With r²SCAN, we obtain for orthorhombic SrMgAg [Fmmm, No. 69] a computed band gap of 0.00 eV.
Calculations on Sc3Cu3Se4S2 [Cm] with GGA-PBEsol yield a formation energy of -1.19 eV per atom.
Calculations on Ni2AuAgSn4 [C2/m] with r²SCAN yield a density of states within about 0.4 eV of the Fermi level of 0.432 states/eV per atom.
Calculations on a (001)-oriented surface of monoclinic Tl2RuCl2Br4 [C2/m, No. 12] (d_slab = 11.6 Å) with GGA-PBEsol yield a density of states within about 0.2 eV of the Fermi level of 0.570 states/eV per atom, a spin polarisation near the Fermi level of -95.60 % and a largest spin moment on one atom of 1.208 μB.
Calculations on Ge substituting for Ga in Ti4NiGaN2 [P-6m2] (1 in 4) with PET-OMat-S (machine-learned potential) yield a substitution energy of -0.15 eV.
With HSE, we obtain for neutral Sb_i in orthorhombic ordered In0.75Ga0.25Sb [Pmm2, No. 25] (vs. pure elements, 32 atoms/cell) (remark: doubtful: it includes the strain energy of another functional's geometry) a formation energy of 3.19 eV.
With AM05, we obtain for MgBi2O6 [P42/mnm] a computed gap between filled and empty levels of 0.066 eV.
Calculations on a (11-20)-oriented surface of trigonal Hf2CoCuGe2 [P3m1, No. 156] (d_slab = 4.1 Å) with r²SCAN yield a mean distance to the nearest neighbour of 2.533 Å, a distance between the film's outermost nuclei of 2.761 Å and a shortest distance between two atoms of 2.496 Å.
With HISS, we obtain for monoclinic YAu4 [C2/m, No. 12] a density of states within about 0.2 eV of the Fermi level of 0.224 states/eV per atom.
With HSE, we obtain for Au substituting for Pt in TiCo2Pt [P4/mmm] (25% Au) (remark: doubtful: it relaxed to a cell whose proportions differ from the given one's by over 8%) a density of states within about 0.4 eV of the Fermi level of 0.364 states/eV per atom, a spin polarisation near the Fermi level of -13.86 %, a net spin moment of the cell of 7.943 μB and a largest spin moment on one atom of 1.804 μB.
Calculations on hexagonal UCuGa [P6_3/mmc, No. 194] with LDA yield a magnetic moment of 0.71 μB per atom.
With r2SCAN+rVV10, we obtain for the (110) surface of MoRu2Ni2 [I4mm] (7.4 Å film) a work function of 4.85 eV.
Calculations on a (11-20)-oriented surface of hexagonal ordered CaCuAs0.5Sb0.5 [P-6m2, No. 187] (d_slab = 6.4 Å) with GGA-PBEsol yield a surface energy of 1.06 J/m².
With GGA-PBEsol, we obtain for tetragonal CsAuH3 [I4/mmm, No. 139] a formation energy of -0.22 eV per atom.
With HSE, we obtain for rhombohedral CuS2 [R-3m, No. 166] (remark: doubtful: it includes the strain energy of another functional's geometry) a formation energy of -0.06 eV per atom.
With HSEsol, we obtain for a (110)-oriented surface of tetragonal FeCo2Pt [P4mm, No. 99] (d_slab = 3.7 Å) (remark: doubtful: the cells may be in different spin or electronic states, so their differences needn't come from the stated change) a magnetic moment of 1.99 μB per atom.